Compound & System & Functional & Remark & q for all EF within the Si band gap [e] \\
\hline
interstitial O near the SiO2/Si(110) interface & 2.0 Å into the Si from interface 1, bonded to 2 Si at charge 0 & hybrid DFT (HSE06) & one site in one model; shallow levels aren't counted & 0.00 \\